formula; case; functional; aluminum-27 nuclear quadrupole coupling eQV_zz/h [MHz]; integrated spin magnetization in the atom's Voronoi volume [electrons]
w-AlN; aluminum-site manganese (Mn_Al), charge -1, spin 5/2, about C3v symmetry, nucleus: Al with 4 N at 1.84 to 1.91 Å, 3.08 Å from the atom with the most spin, mean of 3 alike; r2SCAN on HSE06 geometries; -4.16; 0.009